DFT results

## CoRh2Zn(1 1 0) (Fm-3m, cubic), slab: large
RPBE results
ΔE_O (RPBE): 0.50 eV

## Pd4B (C2/c), (100) surface
RPBE results
ΔE_O (RPBE): 1.60 eV
CO adsorption energy (RPBE): -1.30 eV
RPBE adsorption energy difference ΔE_O − ΔE_CO: 2.90 eV